compound; system; functional; remark; shortest edge of the pseudocubic cell [Å]; middle edge of the pseudocubic cell [Å]; longest edge of the pseudocubic cell [Å]
monoclinic (P21/c) Hf0.5Zr0.5O2 with Ti on 12.5% of the cation sites; clamped to the polar phase's (111) plane at +2% biaxial strain, in its own lowest orientation, one quasi-random Hf14Zr14Ti4O64 cell; r2SCAN+rVV10; not checked against measurements; 4.917; 5.095; 5.281